MoNi₂Pt₅ (space group Pbam); r2SCAN meta-GGA; largest sphere-integrated spin magnetic moment: 0.49 μ_B
Cl₁₂Re₂S (space group P2₁/m); r²SCAN+rVV10; largest sphere-integrated spin magnetic moment: 1.36 μ_B
Mg₂MnPd₄Sb (space group R3̄m); r2SCAN meta-GGA; largest sphere-integrated spin magnetic moment: 4.25 μ_B
Ca₂CuO₈P₂ (space group C2/m); r²SCAN+U; largest sphere-integrated spin magnetic moment: 0.72 μ_B